When interstitial Cu in MgZn7Se8 [F-43m] (an ordered alloy, with the pure elements as reservoirs) is calculated with HSE (remark: a lower state may be missing; not checked against measurements), the formation energy with Fermi level in mid gap is 0.89 eV, the most stable charge with Fermi level in mid gap is 1 e and the formation energy with Fermi level at valence band top (charge +1) is -0.35 eV. When an In atom (with a share of the trapped electrons; neighbours O at 2.13, 2.24, 2.27 and 2.44 Å; nearest metal In at 2.94 Å; 1.9 Å from the defect) at an O vacancy holding one H (charge -1; as H on metal; the missing O was bonded to 2 In and 1 Ga; nearest metals In at 1.9 Å, In at 1.9 Å, Ga at 1.9 Å, In at 3.3 Å and Ga at 3.5 Å) in amorphous In-Ga oxide (In:Ga = 1:2) is calculated with HSE06 ΔSCF on r2SCAN geometries (remark: not checked against measurements; a learned potential made the glass; metals trap two of the electrons, and in HSE06 such forms are almost never as stable as charge +1; without the cell's charged background, about 0.2 eV higher per unit of positive charge), the core-level In 3d binding-energy shift (relative to its element's mean in the defect-free film) is -0.44 eV. When the Ca–Cl complex (Ca_Ga–Cl_O) in monoclinic gallium sesquioxide (charge +2, spin 1, on the Ga site with 4 O at a mean 1.84 Å and the O site with 3 Ga at a mean 1.91 Å, about C1 symmetry, nucleus: O with 3 Ga at 1.89 to 2.04 Å, 5.38 Å from the atom with the most spin) is calculated with r2SCAN on HSE06 geometries (remark: in a test radical the isotropic part was over 25% off the all-electron value), the isotropic ¹⁷O hyperfine coupling a is -39.5 MHz and the axial ¹⁷O hyperfine coupling b (A∥ = a + 2b) is -41.9 MHz. We ran r2SCAN+rVV10 on one Ne atom in amorphous-phase SnO2 (at one cell's bottleneck, in a ring of 4 Sn and 4 O atoms, centred 1.66 Å from the nearest atom of the undisturbed glass, closest contact Ne to O 2.08 Å, at the transition state) (remark: a learned potential made the glass; bonds of the glass change) and found that its Bader charge of Ne is -0.07 e, its largest displacement of an atom of the glass is 1.05 Å, its strain energy of the glass is 0.93 eV and its strain energy that stays once the gas is removed is 0.04 eV. When Ga on In's site next to a vacancy of In in bixbyite In2O3 [Ia-3] (in its lowest form at each charge) is calculated with HSE (remark: not checked against measurements), the change in formation energy at a hydrostatic volume change of -1.5% (charge -3, Fermi level at the valence band top) is 17 meV, the change in formation energy at a hydrostatic volume change of +1.5% (charge -3, Fermi level at the valence band top) is -39 meV, the change in formation energy at -2% biaxial strain in the (001) plane in the most favourable orientation (charge -3, Fermi level at the valence band top) is -167 meV, the change in formation energy at +2% biaxial strain in the (001) plane in the most favourable orientation (charge -3, Fermi level at the valence band top) is -234 meV, the change in formation energy at -1% strain under uniaxial stress along [110] in the most favourable orientation (charge -3, Fermi level at the valence band top) is -49 meV and the change in formation energy at +1% strain under uniaxial stress along [110] in the most favourable orientation (charge -3, Fermi level at the valence band top) is -64 meV. We ran GGA-PBEsol on F diffusion along the Σ11 (332)[1-10] symmetric tilt grain boundary in bcc W (remark: the same calculation in r2SCAN missed its lab check) and found that its migration barrier of the interstitial F (along [1-10]) is 2.56 eV and its migration barrier of the interstitial F (along [11-3]) is 0.96 eV. When an O atom (neighbours Zn at 1.91 Å (which has 4 O), Zn at 1.94 Å (4 O), Zn at 1.95 Å (4 O), Zn at 2.11 Å (4 O)) in amorphous indium zinc oxide with an atomic In:Zn ratio of 1:5 (quenched structure 4, no defects, broadening of 1 eV, energy axis shifted so the ZnO peak matches experiment) is calculated with r2SCAN with half a core hole (remark: not checked against measurements; a learned potential made the glass), the peak cross-section of the O K-edge absorption (the only peak) is 1.43 Mb. We ran HSE06 at r2SCAN's lattice on the Cu–Li complex (Cu_Zn–Li_i) in wurtzite zinc monoxide (charge 0, Cs symmetry, local vibrational mode: the 2nd highest of 7) (remark: its lab check passed, but had no case like this) and found that its harmonic wavenumber is 655 cm-1. We ran r2SCAN+rVV10 with HSE06 band edges on interstitial Al in monoclinic As2Se3 [P21/c] (remark: a lower state may be missing; a further charge may be stable) and found that its lowest stable charge is -1 e. When antipolar orthorhombic (Pbca) Hf0.5Zr0.5O2 with Sr on 6.25% of the cation sites and compensating vacancies on 3.12% of the O sites (clamped to the polar phase's (111) plane at +2% biaxial strain, in its own lowest orientation, one quasi-random Hf15Zr15Sr2O62 cell) is calculated with HSE06 on r2SCAN+rVV10 geometries (remark: not checked against measurements), the highest filled level relative to the polar Pca21 film's (aligned at the anions) is -0.09 eV and the lowest empty level relative to the polar Pca21 film's (aligned at the anions) is 0.25 eV. When randomly placed Pt atoms on Cu sites in Cu [Fm-3m] (12.0 per 100 lattice sites, atoms at rest, averaged over directions) is calculated with r2SCAN + Kubo-Greenwood on PBEsol geometries (remark: spin-orbit coupling, which is left out, would probably raise it), the residual resistivity is 16.6 μΩ cm and the residual resistivity per defect concentration is 1.4 μΩ cm per % of sites. We ran HSE06 on r2SCAN geometries on the O atom (of those within 4 Å) whose 1s level changes most at an O vacancy (charge +2) in amorphous indium gallium oxide with an atomic In:Ga ratio of 3:1 (remark: such values missed their lab check; a learned potential made the glass; some sites aren't minima in HSE06; some sites include a lasting rearrangement of the glass) and found that its size of the quadrupole coupling C_Q of ¹⁷O (mean over the 6 sites where it's bonded to 3 In) is 5.08 MHz, its size of the quadrupole coupling C_Q of ¹⁷O (mean over the 6 sites where it's bonded to 3 In and 1 Ga) is 2.68 MHz and its size of the quadrupole coupling C_Q of ¹⁷O (mean over the 8 sites where it's bonded to 4 In) is 2.85 MHz. When HCOO adsorbed on Rh(211) precovered with 1.7 (MeCp) per nm² (1.78 nm² cell) is calculated with rev-vdW-DF2 (remark: the layer has a lower arrangement that the search missed), the net Bader charge on the adsorbate is -0.59 e, the work function change on adsorption is -0.01 eV and the highest harmonic wavenumber of the adsorbate is 2916 cm-1. We ran GGA-PBEsol on randomly distributed Pd_Ni substitutional defects in nickel monoaluminide (NiAl) [Pm-3m] (6.1 defects per 100 lattice sites, i.e. 12% of the Ni sublattice) and found that its density is 6.31 g/cm³ and its volume change from the perfect crystal with as many sites (uncertain by 0.5 points or more) is 3.2 %. We ran TASK on a-HfO2/a-InGaZn4O7 interface with a nearby oxygen vacancy (2.7 Å into the a-InGaZn4O7 from interface 1) (remark: one site in one model; shallow levels aren't counted; includes a wider rearrangement of the stack; a lower structure may be missing) and found that its stable charge across the gap of amorphous InGaZn4O7 is 2 e. We ran HSE on the C–F complex (C_O–F_O) in ferroelectric orthorhombic hafnium(IV) oxide (charge 0, spin 1/2, on the O site with 3 Hf at a mean 2.10 Å and the O site with 4 Hf at a mean 2.18 Å, about C1 symmetry, nucleus: Hf with 6 O at 2.07 to 2.30 Å and 1 C at 2.23 Å, 2.23 Å from the atom with the most spin) (remark: this charge is never the stable one; the electron may be partly the host's own; the isotropic part lacks core polarization) and found that its principal ¹⁷⁷Hf hyperfine value (smallest in size) is 75.7 MHz, its principal ¹⁷⁷Hf hyperfine value (middle in size) is 77.1 MHz and its principal ¹⁷⁷Hf hyperfine value (largest in size) is 116 MHz. When polar orthorhombic HfO2 (space group 29) with cation-site Tb at 18.8% and compensating O vacancies on 4.69% of the O sublattice (cell relaxed to zero stress, single Hf26Tb6O61 SQS, all units switched together via the tetragonal structure) is calculated with r2SCAN+rVV10 (remark: not checked against measurements; the polar phase is strongly distorted; the tetragonal structure is distorted; the reversed state isn't stable), the barrier to reach the tetragonal phase is 16.0 meV per formula unit. We ran HSE on the Ta interstitial (Ta_i) in cubic gallium monoarsenide (charge +1, spin 1, about C3v symmetry, nucleus: As with 4 Ga at 2.47 to 2.55 Å and 1 Ta at 2.83 Å, 2.83 Å from the atom with the most spin, mean of 3 alike) and found that its quadrupole coupling eQVzz/h of ⁷⁵As is 17.8 MHz, its field-gradient asymmetry η is 0.39, its net spin on the atom (in its Voronoi cell) is 0.094 electrons, its net p spin on the atom (in its PAW sphere) is 0.035 electrons and its net d spin on the atom (in its PAW sphere) is 0.002 electrons. When one impact of a neutral 25 eV Cl atom on bare (0001) surface of β-Si3N4 in a reconstructed form (normal impact, in-plane distance from the aim point 1.78 Å for N (depth 0.8 Å) and 0.46 Å for Si (depth 1.9 Å), sample at 0 K, depths referenced to the topmost host atom, negative outward) is calculated with r2SCAN molecular dynamics (remark: one trajectory, not a mean), the gain in potential energy (at 40.2 fs) is 12.45 eV, the gain in potential energy (at 57.7 fs) is 14.24 eV, the gain in potential energy (at 140.1 fs) is 6.90 eV, the gain in potential energy (at 293.2 fs) is 2.96 eV, the gain in potential energy (at 461.6 fs) is 0.99 eV and the gain in potential energy (at 632.8 fs) is -0.15 eV. We ran r²SCAN on an O atom (bonded to 4 Zn; 2.67 Å from the defect) at an O vacancy (charge +2; the missing O was bonded to 4 Zn; nearest metals Zn at 2.1 Å, Zn at 2.4 Å, Zn at 2.5 Å, Zn at 2.5 Å and Zn at 3.0 Å) in amorphous gallium zinc oxide with an atomic Ga:Zn ratio of 1:5 (remark: such values missed their lab check; a learned potential made the glass) and found that its quadrupole coupling C_Q of ¹⁷O is -2.67 MHz and its field-gradient asymmetry η is 0.84. When the transition state for the gas-phase protolysis reaction WBr5 + H2O2 → W(OOH)Br4 + HBr (via the spin-doublet route) is calculated with ωB97X-D3(BJ), the magnitude of the imaginary frequency is 746 cm-1, the total Hirshfeld charge on the first reactant's atoms is 0.01 e and the net spin population on the first reactant's atoms is 1.00. When a Zn atom (bonded to 4 O at 1.88 to 2.22 Å; 2.3 Å from the defect's centre; 1.5 Å into the amorphous InGa3Zn2O8 from the interface) at interstitial H (charge +1; 0.9 Å into the amorphous InGa3Zn2O8 from the interface) in a stack of amorphous Al2O3 on amorphous InGa3Zn2O8 is calculated with HSE06 ΔSCF (remark: atoms' shifts narrowly missed their lab check; one small model of the interface), the core-level Zn 2p binding-energy shift (relative to the same atom without the defect) is 0.71 eV. We ran RPBE//rev-vdW-DF2 on the reaction CoH(PF3)4* → Co(PF3)4* + H* on Co/Si-terminated CoSi(100) precovered with 12.8 Si per nm² (1.56 nm² cell) (remark: no saddle was found on the path; the clean surface's cell may differ in width; the clean surface's value is doubtful) and found that its energy of the proposed path's top less that on the clean surface, both relative to the gas is 0.00 eV. When gaseous GaMe(OMe)2 (name: dimethoxo(methyl)gallium) is calculated with G0W0@ωB97X-D3(BJ)//ωB97X-D3(BJ) (remark: not checked against measurements), the binding energy of occupied level 8 (counted from the highest, with levels of like energy grouped) is 14.8 eV, the binding energy of occupied level 9 (counted from the highest, with levels of like energy grouped) is 15.1 eV, the binding energy of occupied level 10 (counted from the highest, with levels of like energy grouped) is 15.6 eV, the binding energy of occupied level 11 (counted from the highest, with levels of like energy grouped) is 16.4 eV, the binding energy of occupied level 12 (counted from the highest, with levels of like energy grouped) is 21.7 eV and the binding energy of occupied level 13 (counted from the highest, with levels of like energy grouped) is 22.6 eV.